Simulation summary

Compound	Symmetry	Case	Functional	Remark	Result
α-Al2O3	R-3c	Cl on O's site next to F on O's site, charge +1, spin 1/2, about C1 symmetry, nucleus: O with 4 Al at 1.85 to 1.98 Å, 1.85 Å from the atom with the most spin	r2SCAN on HSE06 geometries	this charge is never the stable one	quadrupole coupling eQVzz/h of ¹⁷O 2.61 MHz; net spin on the atom (in its Voronoi cell) 0.030 electrons
monoclinic HfO2	P21/c	Al on Hf's site next to Zr on Hf's site, charge 0, spin 1/2, about C1 symmetry, nucleus: O with 3 Hf at 2.02 to 2.16 Å, 2.93 Å from the atom with the most spin	r2SCAN on HSE06 geometries	a lower, rearranged state exists	quadrupole coupling eQVzz/h of ¹⁷O -1.00 MHz; net spin on the atom (in its Voronoi cell) 0.031 electrons
hexagonal germanium dioxide	-	hydrogen–vacancy complex (H_i–V_Ge), charge 0, spin 1/2, about C1 symmetry, nucleus: O with 1 O at 1.45 Å and 1 Ge at 1.81 Å, part of the defect, 2.93 Å from the atom with the most spin	r2SCAN on HSE06 geometries	-	quadrupole coupling eQVzz/h of ¹⁷O -18.1 MHz; net spin on the atom (in its Voronoi cell) 0.000 electrons
cubic yttrium oxide	Ia-3, cubic	nitrogen–aluminum complex (NO–AlY), charge 0, spin 1/2, on the Y site with 6 O at a mean 2.28 Å, about C1 symmetry, nucleus: O with 4 Y at 2.22 to 2.31 Å, 4.69 Å from the atom with the most spin	r2SCAN on HSE06 geometries	the sign means little, as η is near 1	quadrupole coupling eQVzz/h of ¹⁷O 0.89 MHz